Simulation summary

* Cd3ZnS4 (P-43m, cubic): SCAN mean electron effective mass 0.16 electron masses
* In2SnS4 (Cmcm, orthorhombic): r2SCAN meta-GGA formation energy -0.64 eV per atom
* Sr2CuPd3P4 (P-4m2), -1.5% biaxial strain in the (001) plane: PET-OMat-S (machine-learned potential) energy relative to the unstrained cell 3.160 meV/atom, mean in-plane stress, positive in tension -1.848 GPa
* RbCdCO3H (P-6m2, hexagonal), keeping the KCdCO3H lattice: HSE06@PBE calculated band gap 2.80 eV
* In5GaP3Sb3 (P3m1), +1.2% uniaxial strain along [0001]: r2SCAN meta-GGA lattice constant a 4.341 Å, lattice constant c 21.68 Å, density 5.172 g/cm³, mean distance to the nearest neighbour 2.591 Å, shortest distance from Ga to its first shell of neighbours 2.378 Å, longest distance from Ga to its first shell of neighbours 2.666 Å
* NbW2Re4 (I4mm, tetragonal): r2SCAN meta-GGA lattice constant a 3.141 Å, lattice constant c 22.09 Å, density 18.37 g/cm³, mean distance to the nearest neighbour 2.699 Å
* Ca3HfGeO7 (I4mm): DFT (PBEsol) calculated band gap 2.93 eV
* CrTa4VB6 (P2/m, monoclinic): DFT (PBEsol) calculated band gap 0.00 eV
* Y3TaO7 (Cmcm, orthorhombic), under +2.25% shear between [001] and [100]: DFT (PBEsol) hole mass (harmonic mean over directions) 1.748 m_e, energy relative to the unstrained cell 2.043 meV/atom, shear stress 2.235 GPa
* BaPdO3 (P63/mmc): PBEsol+DMFT largest lasting moment of a d shell in the paramagnet 0.011 μB, largest instantaneous moment of a d shell 1.105 μB
* Ni2Mo (P6_3/mmc, hexagonal): DFT (PBEsol) volume 11.8 Å³ per atom
* Pb6SSe4Te (P3m1), +2.4% biaxial strain in the (0001) plane, other dimensions held: N12 energy relative to the unstrained cell 8.025 meV/atom, mean in-plane stress, positive in tension 2.035 GPa
* SrMgLa2O5 (Immm, orthorhombic): rSCAN formation energy -3.34 eV per atom
* Lu2YAlO6 (R-3, rhombohedral): r2SCAN meta-GGA density 7.578 g/cm³, mean distance to the nearest neighbour 2.016 Å, lattice constant a 5.619 Å, lattice constant c 13.51 Å, mean distance from the Lu site to its 6 nearest neighbours 2.274 Å
* Mo3VSe3Te5 (P3m1, trigonal): r2SCAN+rVV10 formation energy -0.47 eV per atom
* SbAsTe3 (C2/m): PET-MAD-S 1.6 (machine-learned potential) (remark: doubtful: it includes the strain energy of another functional's geometry) formation energy -0.06 eV per atom